rhombohedral Mg2NBr (space group R-3m); DFT-HSE06; calculated minimum direct band gap 3.314 eV
monoclinic ordered Zr0.5Ti0.5Te2 (space group P2/m), 1.5 GPa; rVV10; average volume per atom 28.5 Å³ per atom
rhombohedral Mg2Ga2O5 (space group R3m); r2SCAN+D3(BJ); average volume per atom 10.8 Å³ per atom
MgHfIr2 (space group Fm-3m); optB88-vdW; lowest ω_opt(Γ) (< 0 if imaginary) 151.6 cm-1